(100)-oriented orthorhombic GaAl4P5 surface [Imm2], 5.8 Å film by HSE06@PBE => ionization potential 6.0 eV
tetragonal Hf2Pd [I4/mmm] by PW91 => density of states within about 0.2 eV of the Fermi energy 0.607 states/eV per atom, Fermi-surface average of vF 4.739 10⁵ m/s
cubic LaIn3 [Pm-3m] by DFT (LDA) (remark: doubtful: it includes the strain energy of another functional's geometry) => E_form -0.5 eV/atom; vs expt.: formation enthalpy -0.542 eV/atom (AuCu3 type, 298 K, calorimetry)
monoclinic GeSi9C4 [Cm], phosphorus at the silicon position (P_Si) (site 4 of 9), 1 in 18 by DFT-r2SCAN => density of states within about 0.4 eV of the Fermi energy 0.132 states/eV per atom
trigonal Pt2Se3Te [P3m1], freestanding sheet, 3 layers by DFT-r2SCAN => density of states within about 0.2 eV of the Fermi energy 0.226 states/eV per atom
HfZrS4, sheet by DFT-HSE06 => computed bandgap 1.9 eV
hexagonal Cr2SbTe [P-6m2] by DFT-HSE06 => computed bandgap 0.0 eV
monoclinic antimony tribromide (SbBr3) [C2/m], freestanding sheet, 1 layer by PBE+D3 => electron affinity (EA) 4.2 eV